Relaxed structures from a DFT study of Cl on C's site at the Si core of the basal 90° Shockley partial in SiC (P63mc)

They can include metastable forms and reference structures, such as a clean host or a free molecule. Learned potentials proposed many of the starting structures, and made any amorphous part.

The defect in the dipole's cell (C447ClSi448, net moment 1 μB), relaxed in r2SCAN:
896
Lattice="19.5527 -20.1928 -1.5565 17.7566 20.1928 1.5522 0 0 12.3107" pbc="T T T"
Si 8.976 -2.387 -0.185
Si 30.21 -7.234 -0.059
C 8.891 -5.504 -0.064
C 17.588 -17.96 -0.013
Si 19.381 -17.337 -0.009
C 19.459 -15.447 -0.01
Si 15.943 -14.789 -0.011
Si 21.249 -14.821 -0.011
C 15.971 -12.902 -0.011
C 21.285 -12.921 -0.013
Si 14.206 -12.271 -0.012
Si 19.515 -12.286 -0.012
Si 24.855 -12.312 -0.02
C 14.204 -10.4 -0.013
C 19.52 -10.396 -0.011
C 24.865 -10.404 -0.013
Si 12.429 -9.788 -0.014
Si 17.743 -9.765 -0.011
Si 23.086 -9.756 -0.012
Si 28.427 -9.784 -0.006
C 12.41 -7.916 -0.019
C 17.717 -7.874 -0.01
C 28.426 -7.886 0.027
C 23.073 -7.848 -0.01
Si 8.884 -7.352 -0.035
Si 14.17 -7.282 -0.012
Si 19.486 -7.243 -0.01
Si 24.864 -7.206 -0.018
C 14.127 -5.406 -0.009
C 19.427 -5.353 -0.007
C 24.815 -5.289 -0.002
C 30.319 -5.308 0.043
Si 10.645 -4.887 -0.02
Si 5.414 -4.812 -0.022
Si 15.871 -4.749 -0.006
Si 21.19 -4.71 -0.008
Si 32.099 -4.712 0.001
Si 26.602 -4.62 0.024
C 10.654 -3.057 -0.01
C 5.497 -2.927 -0.019
C 15.768 -2.858 0.001
C 21.062 -2.812 -0.006
C 32.232 -2.786 -0.006
Si 13.985 -2.255 0.003
Si 3.8 -2.238 0.01
Si 19.249 -2.198 -0.003
Si 24.568 -2.098 -0.004
C 13.781 -0.368 0.027
C 19.042 -0.311 -0.001
C 36.026 -0.3 -0.006
C 4.062 -0.346 0.07
Si 5.939 0.243 0.122
Si 11.989 0.227 0.07
C 26.521 -2.69 0.154
Si 30.577 -2.028 0.207
Si 27.144 0.572 0.392
Si 9.407 0.203 1.201
C 8.076 -3.029 1.362
Si 25.055 0.548 1.412
C 8.968 2.092 1.412
C 20.239 -17.978 1.533
C 22.123 -15.466 1.529
C 16.809 -15.429 1.527
Si 23.924 -14.851 1.522
Si 18.589 -14.805 1.527
C 13.325 -12.879 1.528
C 18.624 -12.911 1.527
C 23.954 -12.941 1.522
Si 16.858 -12.278 1.527
Si 22.181 -12.294 1.525
C 11.549 -10.408 1.526
C 16.859 -10.397 1.527
C 22.19 -10.395 1.527
C 27.535 -10.432 1.53
Si 9.772 -9.805 1.524
Si 15.084 -9.774 1.527
Si 20.409 -9.761 1.528
Si 25.762 -9.759 1.525
C 9.765 -7.942 1.511
C 15.061 -7.893 1.526
C 20.388 -7.862 1.529
C 25.758 -7.833 1.531
Si 11.529 -7.324 1.526
Si 16.822 -7.256 1.529
Si 22.167 -7.226 1.527
Si 27.549 -7.204 1.534
C 6.26 -5.456 1.515
C 11.508 -5.465 1.529
C 16.767 -5.372 1.532
C 22.109 -5.33 1.532
C 27.563 -5.262 1.539
Si 8.032 -4.877 1.457
Si 13.24 -4.787 1.529
Si 18.52 -4.727 1.532
Si 23.882 -4.675 1.531
Si 29.402 -4.67 1.53
C 2.9 -2.871 1.541
C 13.165 -2.897 1.541
C 18.4 -2.833 1.537
C 23.745 -2.775 1.541
C 29.474 -2.751 1.534
Si 6.379 -2.358 1.525
Si 11.396 -2.311 1.525
Si 16.602 -2.217 1.542
Si 21.914 -2.174 1.537
C 21.673 -0.289 1.535
C 33.386 -0.275 1.507
Si 19.878 0.33 1.543
Si 35.186 0.343 1.528
Si 29.928 0.427 1.541
C 14.378 2.175 1.55
C 19.715 2.223 1.543
Si 5.187 2.796 1.544
Si 10.752 2.754 1.515
Si 16.148 2.82 1.546
Si 21.456 2.871 1.543
Si 31.864 2.906 1.546
C 5.25 4.695 1.535
C 10.688 4.654 1.53
C 16.066 4.71 1.543
C 21.39 4.755 1.547
C 31.922 4.786 1.543
Si 7.058 5.304 1.508
Si 12.469 5.311 1.539
Si 17.834 5.355 1.543
Si 28.422 5.465 1.548
C 7.077 7.221 1.527
C 12.445 7.218 1.54
C 17.798 7.25 1.543
C 23.115 7.29 1.549
C 28.425 7.326 1.542
Si 10.655 7.846 1.538
Si 16.012 7.867 1.542
Si 21.338 7.891 1.545
Si 26.649 7.92 1.548
C 10.66 9.757 1.543
C 16.01 9.762 1.543
C 21.329 9.768 1.542
C 26.644 9.779 1.538
Si 14.23 10.394 1.542
Si 19.558 10.397 1.543
Si 24.867 10.386 1.54
C 14.26 12.304 1.547
C 19.575 12.287 1.544
C 24.867 12.252 1.535
Si 16.044 12.925 1.547
Si 21.35 12.899 1.541
C 16.107 14.823 1.548
C 21.395 14.781 1.542
Si 17.903 15.447 1.548
Si 33.177 -2.169 1.553
Si 27.658 -2.077 1.603
C 11.154 -0.423 1.591
C 1.355 -0.316 1.55
C 16.384 -0.332 1.559
Si 3.162 0.303 1.567
Si 14.565 0.283 1.583
C 3.359 2.194 1.55
C 30.084 2.305 1.56
C 24.898 2.402 1.552
Si 26.65 3.007 1.607
C 26.66 4.858 1.576
Si 23.139 5.413 1.555
C 18.022 17.346 1.555
Si 16.282 17.996 1.553
C 28.163 -0.224 1.725
C 6.75 -0.524 1.757
C 8.281 -0.529 2.472
Si 8.811 -2.358 2.905
Si 8.883 -7.339 3.045
C 8.88 -5.48 3.019
Si 10.619 -4.832 3.049
Si 24.671 -2.116 3.038
C 24.399 -0.231 3.004
C 30.831 -0.24 3.016
Si 7.944 2.717 2.971
C 7.955 4.637 3.026
C 17.581 -17.961 3.065
Si 19.375 -17.338 3.069
C 19.455 -15.446 3.067
Si 15.952 -14.777 3.067
Si 21.245 -14.82 3.066
C 15.977 -12.895 3.067
C 21.283 -12.92 3.064
Si 14.209 -12.273 3.068
Si 19.513 -12.285 3.066
Si 24.856 -12.313 3.058
C 14.206 -10.403 3.066
C 19.519 -10.395 3.067
C 24.865 -10.401 3.064
Si 12.431 -9.793 3.064
Si 17.742 -9.765 3.067
Si 23.085 -9.755 3.065
Si 28.432 -9.768 3.063
C 12.417 -7.926 3.059
C 17.717 -7.874 3.068
C 23.074 -7.843 3.068
C 28.443 -7.834 3.076
Si 14.172 -7.283 3.063
Si 19.487 -7.241 3.068
Si 24.858 -7.198 3.066
Si 30.241 -7.22 3.065
C 14.13 -5.407 3.064
C 19.428 -5.352 3.071
C 24.831 -5.283 3.067
C 30.271 -5.29 3.086
Si 5.415 -4.818 3.064
Si 15.87 -4.747 3.071
Si 21.193 -4.708 3.071
Si 32.097 -4.707 3.072
Si 26.625 -4.621 3.072
C 5.504 -2.941 3.072
C 10.576 -2.938 3.055
C 15.763 -2.854 3.078
C 21.064 -2.815 3.075
C 32.201 -2.8 3.079
C 26.578 -2.681 3.077
Si 3.796 -2.248 3.079
Si 13.975 -2.248 3.085
Si 19.251 -2.199 3.076
Si 30.432 -2.106 3.096
C 13.694 -0.368 3.14
C 3.98 -0.35 3.109
C 19.035 -0.315 3.075
C 36.018 -0.3 3.077
Si 5.773 0.24 3.145
Si 0.52 0.324 3.094
Si 17.238 0.311 3.087
Si 22.539 0.363 3.051
Si 32.578 0.37 3.055
C 6.072 2.129 3.067
C 11.661 2.117 3.086
C 17.064 2.204 3.083
C 22.346 2.251 3.082
C 32.715 2.261 3.076
C 27.523 2.384 3.149
Si 2.495 2.832 3.092
Si 13.45 2.78 3.089
Si 18.817 2.845 3.08
Si 24.06 2.938 3.104
Si 34.493 2.877 3.077
Si 29.271 3.012 3.095
C 13.376 4.677 3.08
C 18.737 4.731 3.082
C 24.025 4.809 3.103
C 29.298 4.859 3.083
Si 9.76 5.275 3.065
Si 15.155 5.333 3.082
Si 20.494 5.377 3.084
Si 31.07 5.443 3.082
Si 25.776 5.453 3.11
C 9.758 7.199 3.076
C 15.123 7.235 3.082
C 20.461 7.265 3.083
C 25.767 7.317 3.092
Si 7.976 7.851 3.073
Si 13.333 7.855 3.081
Si 18.681 7.879 3.082
Si 23.991 7.909 3.087
Si 29.309 7.923 3.082
C 13.336 9.758 3.083
C 18.673 9.765 3.082
C 23.983 9.774 3.08
Si 11.555 10.412 3.083
Si 16.899 10.397 3.082
Si 22.211 10.393 3.081
C 11.573 12.321 3.083
C 16.925 12.296 3.084
C 22.219 12.272 3.08
Si 13.362 12.935 3.083
Si 18.704 12.916 3.084
Si 23.992 12.869 3.073
C 13.433 14.845 3.091
C 18.762 14.807 3.086
Si 20.547 15.427 3.084
Si 15.239 15.455 3.09
C 15.363 17.361 3.094
Si 18.927 17.98 3.095
Si 11.818 0.218 3.187
Si 27.871 0.573 3.443
Si 8.343 0.212 4.293
C 8.062 -3.008 4.495
Si 29.971 0.553 4.469
C 8.797 2.078 4.502
C 20.238 -17.977 4.606
C 22.122 -15.464 4.603
C 16.807 -15.431 4.605
Si 18.588 -14.806 4.606
Si 23.922 -14.849 4.596
C 13.322 -12.886 4.607
C 18.624 -12.911 4.605
C 23.953 -12.94 4.596
Si 16.858 -12.278 4.606
Si 22.18 -12.293 4.602
C 11.549 -10.409 4.603
C 16.859 -10.396 4.606
C 22.19 -10.393 4.604
C 27.537 -10.414 4.599
Si 9.773 -9.806 4.599
Si 15.084 -9.773 4.605
Si 20.41 -9.759 4.605
Si 25.761 -9.754 4.602
C 9.766 -7.944 4.584
C 15.06 -7.891 4.604
C 20.39 -7.858 4.607
C 25.76 -7.828 4.607
Si 11.528 -7.322 4.589
Si 16.822 -7.256 4.606
Si 22.169 -7.221 4.607
Si 27.549 -7.183 4.613
C 6.261 -5.462 4.597
C 11.506 -5.459 4.582
C 16.766 -5.372 4.609
C 22.123 -5.322 4.608
C 27.537 -5.242 4.625
Si 8.024 -4.868 4.556
Si 13.246 -4.798 4.603
Si 18.52 -4.727 4.61
Si 23.904 -4.666 4.607
Si 29.345 -4.623 4.608
C 2.905 -2.866 4.62
C 13.179 -2.919 4.613
C 18.399 -2.834 4.613
C 23.806 -2.761 4.598
C 29.344 -2.632 4.601
Si 11.414 -2.365 4.626
Si 6.383 -2.299 4.608
Si 16.602 -2.218 4.617
Si 21.94 -2.172 4.603
Si 33.152 -2.174 4.607
C 1.373 -0.317 4.64
C 16.397 -0.332 4.624
C 21.684 -0.291 4.581
C 33.375 -0.279 4.605
Si 14.589 0.286 4.64
Si 19.881 0.329 4.603
Si 35.176 0.342 4.616
Si 25.109 0.392 4.601
C 3.373 2.188 4.634
C 14.394 2.178 4.623
C 19.713 2.222 4.617
C 24.952 2.291 4.633
C 30.141 2.4 4.621
Si 10.683 2.682 4.598
Si 5.207 2.781 4.627
Si 16.156 2.824 4.621
Si 21.454 2.868 4.619
Si 31.894 2.945 4.617
C 10.655 4.615 4.61
C 5.257 4.684 4.615
C 16.069 4.713 4.62
C 21.388 4.754 4.622
C 31.941 4.814 4.618
Si 7.065 5.29 4.589
Si 12.451 5.293 4.616
Si 17.836 5.357 4.62
Si 23.134 5.422 4.629
Si 28.421 5.455 4.632
C 7.078 7.213 4.607
C 12.436 7.211 4.618
C 17.798 7.252 4.621
C 23.112 7.295 4.625
C 28.424 7.32 4.623
Si 10.651 7.849 4.614
Si 16.012 7.869 4.62
Si 21.337 7.893 4.622
Si 26.649 7.919 4.627
C 10.657 9.764 4.62
C 16.009 9.763 4.621
C 21.328 9.769 4.62
C 26.643 9.777 4.616
Si 14.23 10.4 4.62
Si 19.557 10.397 4.621
Si 24.868 10.388 4.617
C 14.257 12.307 4.623
C 19.575 12.286 4.622
C 24.868 12.257 4.612
Si 16.045 12.925 4.623
Si 21.35 12.898 4.62
C 16.11 14.822 4.627
C 21.395 14.779 4.621
Si 17.904 15.448 4.627
C 18.023 17.348 4.634
Si 16.28 17.995 4.634
Si 27.371 -2.059 4.673
C 6.598 -0.404 4.687
Si 3.191 0.299 4.666
Si 26.662 2.979 4.678
C 26.659 4.838 4.651
C 11.023 -0.536 4.835
C 26.891 -0.225 4.799
C 9.483 -0.557 5.513
Si 8.976 -2.387 5.97
C 17.588 -17.96 6.14
Si 19.381 -17.337 6.145
C 19.459 -15.446 6.144
Si 15.943 -14.789 6.143
Si 21.248 -14.821 6.143
C 15.971 -12.902 6.144
C 21.284 -12.92 6.142
Si 14.206 -12.271 6.144
Si 19.515 -12.285 6.143
Si 24.854 -12.311 6.134
C 14.204 -10.4 6.143
C 19.52 -10.395 6.143
C 24.864 -10.4 6.14
Si 12.429 -9.788 6.141
Si 17.743 -9.764 6.144
Si 23.085 -9.754 6.143
Si 28.432 -9.769 6.14
C 12.41 -7.916 6.136
C 17.718 -7.872 6.145
C 23.073 -7.843 6.145
C 28.444 -7.834 6.144
Si 8.884 -7.352 6.12
Si 14.169 -7.282 6.143
Si 19.488 -7.24 6.146
Si 24.857 -7.197 6.149
Si 30.241 -7.22 6.148
C 8.891 -5.504 6.092
C 14.127 -5.406 6.146
C 19.43 -5.351 6.147
C 30.269 -5.289 6.131
Si 10.645 -4.887 6.136
Si 5.414 -4.812 6.134
Si 15.87 -4.749 6.148
Si 21.195 -4.706 6.146
Si 32.091 -4.7 6.144
C 10.653 -3.057 6.146
C 5.498 -2.927 6.136
C 21.07 -2.81 6.14
C 32.183 -2.78 6.135
Si 19.253 -2.198 6.147
Si 30.393 -2.1 6.094
C 24.227 -0.255 6.106
C 36.028 -0.302 6.146
C 30.651 -0.206 6.072
Si 22.478 0.354 6.13
Si 32.512 0.381 6.119
C 11.687 2.118 6.141
Si 7.956 2.72 6.09
C 7.959 4.639 6.125
Si 9.759 5.279 6.144
Si 7.977 7.858 6.146
C 24.829 -5.28 6.154
Si 26.622 -4.62 6.19
C 15.766 -2.858 6.155
C 26.571 -2.68 6.249
Si 13.984 -2.255 6.158
Si 3.801 -2.238 6.165
Si 24.63 -2.112 6.173
C 13.78 -0.368 6.182
C 4.063 -0.346 6.226
C 19.044 -0.312 6.151
Si 11.989 0.227 6.225
Si 0.515 0.325 6.165
Si 17.232 0.311 6.165
C 6.102 2.138 6.183
C 17.062 2.203 6.162
C 22.339 2.25 6.153
C 32.703 2.263 6.154
C 27.511 2.359 6.23
Si 2.492 2.836 6.166
Si 13.462 2.793 6.153
Si 18.817 2.842 6.158
Si 24.058 2.94 6.156
Si 34.489 2.874 6.157
Si 29.263 2.96 6.173
C 13.381 4.685 6.155
C 18.736 4.73 6.159
C 24.023 4.808 6.16
C 29.291 4.827 6.168
Si 15.157 5.337 6.156
Si 20.494 5.376 6.16
Si 25.778 5.447 6.183
Si 31.063 5.432 6.159
C 9.758 7.204 6.152
C 15.123 7.238 6.158
C 20.461 7.264 6.16
C 25.768 7.313 6.168
Si 13.333 7.856 6.155
Si 18.681 7.879 6.16
Si 23.991 7.908 6.163
Si 29.309 7.924 6.16
C 13.335 9.761 6.157
C 18.674 9.765 6.16
C 23.984 9.773 6.157
Si 11.554 10.409 6.158
Si 16.899 10.397 6.16
Si 22.211 10.392 6.158
C 11.577 12.329 6.162
C 16.925 12.295 6.161
C 22.22 12.271 6.157
Si 13.372 12.94 6.163
Si 18.705 12.916 6.161
Si 23.993 12.866 6.152
C 13.429 14.847 6.166
C 18.765 14.807 6.163
Si 20.549 15.429 6.162
Si 15.237 15.46 6.165
C 15.354 17.364 6.168
Si 18.932 17.98 6.173
Si 5.939 0.243 6.277
Si 27.16 0.543 6.531
Si 9.407 0.203 7.357
C 8.076 -3.029 7.518
Si 8.032 -4.877 7.612
Si 33.184 -2.168 7.65
C 33.386 -0.273 7.648
Si 25.06 0.542 7.566
C 8.968 2.092 7.568
C 20.239 -17.978 7.687
C 22.123 -15.466 7.684
C 16.811 -15.426 7.682
Si 23.924 -14.851 7.676
Si 18.591 -14.803 7.682
C 13.326 -12.88 7.683
C 18.625 -12.91 7.681
C 23.954 -12.941 7.675
Si 16.858 -12.278 7.681
Si 22.181 -12.294 7.68
C 11.549 -10.409 7.682
C 16.859 -10.397 7.682
C 22.19 -10.394 7.681
C 27.535 -10.432 7.669
Si 9.772 -9.805 7.679
Si 15.084 -9.775 7.682
Si 20.409 -9.761 7.683
Si 25.762 -9.759 7.68
C 9.765 -7.942 7.666
C 15.061 -7.893 7.68
C 20.388 -7.862 7.684
C 25.758 -7.833 7.682
Si 11.529 -7.324 7.681
Si 16.822 -7.256 7.684
Si 22.166 -7.226 7.686
Si 27.55 -7.204 7.69
C 6.26 -5.456 7.671
C 11.508 -5.465 7.684
C 16.767 -5.372 7.686
C 22.11 -5.33 7.686
C 27.564 -5.26 7.712
Si 13.24 -4.787 7.684
Si 18.52 -4.727 7.686
Si 23.882 -4.675 7.691
Si 29.404 -4.669 7.689
C 2.9 -2.871 7.696
C 13.165 -2.898 7.696
C 18.4 -2.834 7.686
C 23.745 -2.776 7.684
C 29.477 -2.749 7.68
Si 6.379 -2.358 7.681
Si 11.395 -2.312 7.681
Si 16.601 -2.217 7.695
Si 21.915 -2.175 7.683
C 11.154 -0.423 7.747
C 1.356 -0.316 7.705
C 16.384 -0.332 7.713
C 21.674 -0.29 7.683
Si 3.163 0.303 7.722
Si 14.565 0.284 7.737
Si 19.879 0.33 7.693
Si 35.187 0.344 7.674
Si 29.922 0.429 7.657
C 3.358 2.194 7.705
C 14.378 2.176 7.705
C 19.715 2.223 7.696
C 30.085 2.306 7.711
C 24.905 2.395 7.711
Si 5.187 2.796 7.699
Si 10.752 2.755 7.67
Si 16.148 2.821 7.7
Si 21.457 2.87 7.694
Si 31.864 2.907 7.695
C 5.25 4.694 7.69
C 10.688 4.655 7.685
C 16.065 4.711 7.697
C 21.39 4.755 7.699
C 31.923 4.787 7.698
C 26.662 4.851 7.731
Si 7.058 5.303 7.662
Si 12.468 5.313 7.694
Si 17.834 5.356 7.697
Si 23.139 5.413 7.704
Si 28.423 5.463 7.705
C 7.075 7.22 7.678
C 12.444 7.222 7.695
C 17.797 7.251 7.698
C 23.115 7.289 7.701
C 28.425 7.325 7.699
Si 10.653 7.849 7.692
Si 16.011 7.868 7.698
Si 21.338 7.891 7.699
Si 26.649 7.92 7.704
C 10.657 9.764 7.695
C 16.009 9.763 7.698
C 21.329 9.768 7.697
C 26.644 9.779 7.694
Si 14.229 10.397 7.699
Si 19.558 10.396 7.698
Si 24.867 10.386 7.695
C 14.258 12.304 7.7
C 19.576 12.287 7.699
C 24.867 12.252 7.69
Si 16.044 12.924 7.7
Si 21.351 12.899 7.697
C 16.111 14.821 7.7
C 21.396 14.78 7.698
Si 17.905 15.446 7.702
C 18.025 17.345 7.707
Si 16.285 17.995 7.7
Si 27.659 -2.079 7.763
Si 26.657 2.997 7.761
C 6.75 -0.524 7.913
C 28.164 -0.229 7.897
C 8.28 -0.529 8.627
Si 30.633 -2.029 8.967
Si 8.811 -2.358 9.061
C 30.856 -0.213 9.141
Si 7.944 2.717 9.126
C 17.585 -17.957 9.22
Si 19.378 -17.336 9.224
C 19.457 -15.445 9.222
Si 15.953 -14.777 9.222
Si 21.247 -14.82 9.221
C 15.977 -12.895 9.222
C 21.284 -12.92 9.219
Si 14.209 -12.273 9.223
Si 19.514 -12.285 9.221
Si 24.857 -12.313 9.212
C 14.206 -10.403 9.222
C 19.519 -10.396 9.221
C 24.866 -10.405 9.217
Si 12.432 -9.793 9.219
Si 17.742 -9.766 9.222
Si 23.087 -9.757 9.221
Si 28.427 -9.784 9.209
C 12.417 -7.926 9.214
C 17.716 -7.875 9.222
C 28.426 -7.886 9.193
C 23.074 -7.848 9.223
Si 8.883 -7.339 9.2
Si 14.172 -7.283 9.218
Si 19.485 -7.243 9.224
Si 24.865 -7.207 9.233
C 8.88 -5.48 9.175
C 14.13 -5.407 9.219
C 19.425 -5.354 9.225
C 24.818 -5.291 9.224
C 30.321 -5.305 9.176
Si 5.414 -4.818 9.22
Si 10.619 -4.832 9.204
Si 15.87 -4.747 9.225
Si 21.188 -4.712 9.225
Si 32.106 -4.718 9.214
Si 26.604 -4.623 9.241
C 5.503 -2.941 9.228
C 10.576 -2.938 9.211
C 15.765 -2.854 9.232
C 21.055 -2.817 9.22
C 32.26 -2.804 9.215
C 26.522 -2.683 9.182
Si 3.795 -2.248 9.235
Si 13.976 -2.248 9.24
Si 19.246 -2.199 9.226
Si 24.614 -2.106 9.211
C 19.033 -0.314 9.227
C 36.016 -0.298 9.228
C 24.371 -0.216 9.159
Si 0.52 0.324 9.247
Si 17.237 0.311 9.24
Si 22.524 0.369 9.202
Si 32.606 0.391 9.198
C 6.072 2.129 9.222
C 11.661 2.117 9.241
C 17.063 2.204 9.236
C 22.338 2.256 9.236
C 32.722 2.271 9.229
Si 2.495 2.833 9.247
Si 13.45 2.78 9.244
Si 18.816 2.845 9.233
Si 34.499 2.882 9.23
C 7.955 4.637 9.18
C 13.376 4.677 9.235
C 18.737 4.732 9.235
C 29.301 4.854 9.241
Si 9.759 5.275 9.219
Si 15.155 5.333 9.237
Si 20.494 5.378 9.237
Si 31.071 5.442 9.237
C 9.758 7.199 9.229
C 15.123 7.235 9.237
C 20.461 7.266 9.237
C 25.767 7.317 9.246
Si 7.976 7.851 9.22
Si 13.333 7.855 9.237
Si 18.681 7.879 9.237
Si 23.99 7.908 9.241
Si 29.31 7.923 9.238
C 13.336 9.759 9.237
C 18.673 9.766 9.237
C 23.983 9.773 9.235
Si 11.555 10.413 9.234
Si 16.899 10.397 9.237
Si 22.211 10.392 9.236
C 11.572 12.322 9.242
C 16.925 12.296 9.239
C 22.219 12.272 9.235
Si 13.362 12.935 9.239
Si 18.704 12.916 9.238
Si 23.992 12.869 9.229
C 13.434 14.845 9.232
C 18.762 14.807 9.241
Si 20.547 15.427 9.239
Si 15.24 15.455 9.237
C 15.367 17.361 9.235
Si 18.927 17.98 9.248
Si 30.21 -7.232 9.273
C 13.695 -0.368 9.295
C 3.98 -0.35 9.265
Si 5.772 0.24 9.301
Si 11.819 0.218 9.342
C 27.528 2.382 9.309
Si 24.05 2.95 9.253
Si 29.275 3.006 9.251
C 24.021 4.816 9.252
Si 25.776 5.452 9.262
Si 27.876 0.571 9.604
Si 8.343 0.213 10.448
Si 29.981 0.534 10.629
C 9.766 -7.944 10.739
Si 11.528 -7.322 10.744
C 11.507 -5.459 10.737
Si 8.024 -4.868 10.711
C 8.061 -3.008 10.651
Cl 29.365 -2.536 10.74
C 21.672 -0.291 10.737
C 8.797 2.078 10.657
Si 7.066 5.291 10.742
C 20.238 -17.976 10.762
C 22.122 -15.464 10.758
C 16.809 -15.429 10.761
Si 18.59 -14.805 10.762
Si 23.923 -14.849 10.752
C 13.322 -12.886 10.762
C 18.624 -12.911 10.761
C 23.954 -12.94 10.752
Si 16.859 -12.278 10.762
Si 22.181 -12.294 10.757
C 11.549 -10.408 10.758
C 16.859 -10.397 10.762
C 22.19 -10.396 10.759
C 27.537 -10.425 10.754
Si 9.773 -9.806 10.754
Si 15.084 -9.773 10.76
Si 20.409 -9.763 10.761
Si 25.761 -9.753 10.758
C 15.06 -7.891 10.759
C 20.386 -7.865 10.762
C 25.768 -7.844 10.763
Si 16.821 -7.256 10.761
Si 22.164 -7.232 10.762
Si 27.613 -7.194 10.768
C 6.261 -5.462 10.752
C 16.766 -5.372 10.764
Si 29.342 -5.385 10.765
C 22.106 -5.338 10.764
C 27.467 -5.242 10.784
Si 13.247 -4.798 10.758
Si 18.519 -4.727 10.765
Si 23.881 -4.684 10.763
C 2.902 -2.866 10.776
C 13.18 -2.919 10.768
C 18.4 -2.834 10.768
C 23.733 -2.792 10.752
Si 11.415 -2.365 10.781
Si 6.382 -2.299 10.763
Si 16.603 -2.218 10.772
Si 21.908 -2.18 10.757
Si 33.177 -2.153 10.762
Si 26.662 -1.893 10.835
C 6.598 -0.404 10.842
C 1.37 -0.316 10.796
C 16.398 -0.332 10.779
C 33.38 -0.265 10.76
Si 3.19 0.299 10.822
Si 14.59 0.285 10.795
Si 19.875 0.33 10.757
Si 35.185 0.347 10.771
Si 25.051 0.446 10.757
C 3.373 2.188 10.789
C 14.394 2.178 10.778
C 19.709 2.223 10.772
C 24.926 2.329 10.787
C 30.147 2.382 10.778
Si 10.683 2.682 10.753
Si 5.207 2.782 10.782
Si 16.156 2.823 10.776
Si 21.447 2.873 10.773
Si 31.898 2.944 10.774
Si 26.653 2.983 10.832
C 10.655 4.614 10.765
C 5.258 4.685 10.77
C 16.07 4.711 10.774
C 21.386 4.758 10.776
C 26.657 4.842 10.805
C 31.942 4.811 10.774
Si 12.452 5.291 10.771
Si 17.837 5.357 10.775
Si 23.132 5.426 10.782
Si 28.421 5.454 10.787
C 7.08 7.214 10.758
C 12.437 7.207 10.772
C 17.8 7.251 10.776
C 23.112 7.298 10.78
C 28.425 7.32 10.779
Si 10.653 7.847 10.769
Si 16.014 7.867 10.775
Si 21.336 7.894 10.777
Si 26.649 7.919 10.782
C 10.659 9.757 10.771
C 16.01 9.762 10.776
C 21.327 9.77 10.775
C 26.643 9.777 10.771
Si 14.23 10.396 10.776
Si 19.557 10.397 10.776
Si 24.868 10.387 10.772
C 14.26 12.307 10.776
C 19.574 12.287 10.777
C 24.868 12.256 10.767
Si 16.044 12.926 10.777
Si 21.349 12.898 10.775
C 16.107 14.824 10.78
C 21.394 14.779 10.776
Si 17.903 15.449 10.781
C 18.021 17.349 10.787
Si 16.279 17.997 10.782
C 11.024 -0.536 10.991
C 26.831 -0.097 10.961
C 9.483 -0.557 11.668
Si 7.955 2.721 12.245
C 24.201 -0.235 12.265
C 30.689 -0.19 12.259
Si 0.515 0.326 12.322
Si 17.231 0.311 12.322
Si 22.458 0.363 12.289
Si 32.541 0.397 12.288
C 6.102 2.139 12.338
C 11.687 2.118 12.297
C 17.061 2.203 12.318
C 22.328 2.257 12.309
C 32.711 2.27 12.313
Si 2.493 2.836 12.322
Si 13.463 2.792 12.308
Si 18.816 2.842 12.315
Si 34.496 2.878 12.314
Si 24.043 2.955 12.314
Si 29.263 2.956 12.331
C 7.959 4.64 12.28
C 13.382 4.683 12.311
C 18.737 4.73 12.315
C 24.018 4.819 12.318
C 29.293 4.824 12.322
Si 9.76 5.278 12.299
Si 15.159 5.334 12.312
Si 20.495 5.377 12.317
Si 31.063 5.431 12.315
Si 25.775 5.451 12.337
C 9.759 7.201 12.307
C 15.127 7.233 12.313
C 20.462 7.265 12.316
C 25.767 7.316 12.323
Si 13.338 7.848 12.311
Si 7.978 7.856 12.301
Si 18.681 7.879 12.315
Si 23.99 7.908 12.319
Si 29.31 7.924 12.315
C 13.342 9.745 12.313
C 18.673 9.765 12.315
C 23.983 9.773 12.313
Si 11.564 10.392 12.313
Si 16.899 10.397 12.315
Si 22.211 10.392 12.314
C 11.612 12.286 12.318
C 16.923 12.297 12.317
C 22.219 12.271 12.313
Si 13.373 12.93 12.318
Si 18.703 12.917 12.316
Si 23.993 12.866 12.308
C 18.762 14.809 12.319
C 13.427 14.85 12.321
Si 20.547 15.429 12.318
Si 15.237 15.462 12.32
C 15.36 17.367 12.324
Si 18.929 17.981 12.329
C 27.506 2.375 12.389
